DFT results

1. orthorhombic Ag1 P1 S1 (space group Pnma): SevenNet-0 (machine-learned potential) incompressibility 36 GPa
2. orthorhombic Ag2 Ge1 S3 (space group Cmc21), rhenium on the germanium site (Re(Ge)), 16.7% Re doping: DFT-HSE06 cell parameter a 11.92 Å, unit cell dimension b 7.079 Å, c 6.459 Å, average distance from the impurity site to the 4 nearest atoms 2.236 Å, volume change per atom 0.049 %
3. monoclinic Ge4 Si7 Sn5 (space group Pm), neutral germanium vacancy (V(Ge)) (site 3 of 4), 32-site supercell: DFT-HSE06 calculated E_gap (HOMO-LUMO) 0.000 eV
4. tetragonal Sr-Ag-Al compound SrAg2Al2 (space group P4/nmm): DFT-r2SCAN volume per atom 22.0 Å³/atom